Calculations on N on O's site next to Ta on Sn's site in rutile SnO2 [P42/mnm] with HSE06 (remark: N_O–Ta_Sn(+6) may not be converged; the host may rearrange around N_O–Ta_Sn(+6)) yield a transition level above valence band (+6/+1) of 0.61 eV and a transition level below conduction band (+6/+1) of 2.23 eV.
Calculations on the (011) face of Ta4W3Fe [Pmmm, #47] (outermost layer TaW, subsurface TaW and TaW) with r2SCAN yield a work function of 4.0 eV.
With HSE06, we obtain for interstitial B (B_{i}) diffusion in α-quartz silicon(IV) oxide [P3221, #154] (charge state -1) (remark: The r2SCAN search in the smaller supercell gave a path whose top lies 0.4 eV above this path's highest saddle in that same cell) a migration barrier (in all three dimensions) of 2.53 eV.
Calculations on a disordered solid solution of Rh0.746Ir0.254 [Fm-3m, #225] with r2SCAN yield a mean nearest neighbour distances (Ir–Ir) of 2.69 Å, a mean nearest neighbour distances (Ir–Rh) of 2.69 Å and a mean nearest neighbour distances (Rh–Rh) of 2.70 Å.
Calculations on the (11-20) face of 2H-carborundum (outermost layer SiC, subsurface SiC, from the bulk band edges) with HSE06 yield an electron affinity of 3.1 eV. Experimentally, SiC (6H, P63mc) has an electron affinity of 3.9 eV.
Calculations on the (11-20) surface of delafossite AgFeO2 [R-3m] (ending in AgFeO2 over AgFeO2) with r²SCAN+U yield a tensile surface stress averaged over directions of 0.8 N/m.
With r²SCAN with HSE06 band edges, we obtain for the point defect Sr_{i} in Sr2(CN2)Cl2 [C2/m, #12] (remark: further charges may be stable) a zero phonon line (hole capture at charge 0) of 3.80 eV, a relaxation energy (hole capture at charge 0) of 1.19 eV, a mean phonon energy (hole capture at charge 0) of 86 meV, a classical barrier to nonradiative capture (hole capture at charge 0) of 1.42 eV, an emission peak if radiative (hole capture at charge 0) of 2.60 eV and an emission width at 300 K (hole capture at charge 0) of 0.78 eV.
With r²SCAN+rVV10, we obtain for Mn2RuTe6 [P-31m, #162] a layer work function of 4.99 eV, a layer net moment of 5.55 μB per formula unit, a layer thickness between outermost nuclei of 3.20 Å, a layer strain when freed of -5.3 %, a layer spacing in the crystal of 5.78 Å and a shortest contact between layers of 3.62 Å.
With r2SCAN, we obtain for the (010) face of strontium calcium orthosilicate (SrCaSiO4) [P21/m, #11] (outermost layer O, subsurface SrCaSiO2) a filled surface states above valence top of 0.75 eV and a tensile surface stress averaged over directions of -0.2 N/m.
Calculations on the (110) surface of MgNi2Sb [Fm-3m] (ending in MgNi2Sb over MgNi2Sb) with r2SCAN yield an outer atoms move out from slab middle (Mg) of 0.21 Å, an outer atoms move out from slab middle (Ni) of -0.22 Å and an outer atoms move out from slab middle (Sb) of 0.14 Å.
Calculations on the point defect Mg_{i} in gamma-magnesium orthogermanate (growth conditions giving the lowest defect formation energy) with r²SCAN with HSE06 band edges (remark: further charges may be stable) yield a formation energy with Fermi level at valence band top (charge +2) of -1.39 eV, a formation energy with Fermi level at valence band top (charge +1) of 2.72 eV and a formation energy with Fermi level at valence band top (charge 0) of 6.43 eV.
With HSE06, we obtain for the point defect Ti_{i} in K2NiF4-type distrontium titanate a transition level above valence band (+4/+3) of 3.46 eV and a transition level below conduction band (+4/+3) of 0.06 eV.